PBEsol predicts that a-Ti$_{45}$W$_{30}$N$_{25}$ (quenched from the melt) (remark: its elements have begun to separate, so it may depend on the cell's size; a learned potential made the glass) has a shortest distance from N to the nearest N of 2.45 Å, a shortest distance from N to the nearest W of 1.94 Å, a shortest distance from N to the nearest Ti of 1.86 Å, a shortest distance from W to the nearest W of 2.42 Å, a shortest distance from W to the nearest Ti of 2.44 Å and a shortest distance from Ti to the nearest Ti of 2.49 Å.
PBEsol predicts that a-Ta$_{45}$Ti$_{30}$N$_{25}$ (quenched from the melt) (remark: a learned potential made the glass) has a shortest distance from N to the nearest N of 2.47 Å, a shortest distance from N to the nearest Ti of 1.93 Å, a shortest distance from N to the nearest Ta of 1.98 Å, a shortest distance from Ti to the nearest Ti of 2.55 Å, a shortest distance from Ti to the nearest Ta of 2.39 Å and a shortest distance from Ta to the nearest Ta of 2.57 Å.